Crystal & Case & Functional & Remark & s-orbital spin population in the atom's PAW sphere [electrons] & p-orbital spin population in the atom's PAW sphere [electrons] & d-orbital spin population in the atom's PAW sphere [electrons] \\
\hline
InGaZnO4 (amorphous, low density, 4.75 g/cm³) & In atom (neighbours O at 2.07, 2.09, 2.15, 2.16 and 2.25 Å; nearest metal Ga at 2.98 Å; 2.73 Å from the defect) at an O vacancy holding two H (charge +1; as two H on metals; the missing O was bonded to 1 In and 3 Zn; nearest metals Zn at 1.8 Å, In at 2.0 Å, Zn at 2.1 Å, Zn at 3.0 Å and Zn at 3.1 Å) & LAK on r2SCAN geometries & a learned potential made the glass; the structure isn't a minimum in HSE06; this form is never the stable one in HSE06 & -0.002 & -0.002 & 0.001 \\